Compound, Space group, Theory, Remark, Result
Zr4N, Cmmm, HISS, without LO-TO splitting, highest zone-center phonon 534 cm-1
PbZn3S4, P-43m, optB88-vdW, -, hole mass (harmonic mean over directions) 0.875 m_e
Li2MgZnAs2, P-4m2, DD-RSH-CAM, -, calculated band gap 1.83 eV
GeSiO4, P2221, HSE06, -, calculated smallest direct gap 6.561 eV